compound	symmetry	functional	formation energy per atom [eV per atom]
trigonal Tl3ClBr2	P-3m1	DFT-PBEsol	-0.91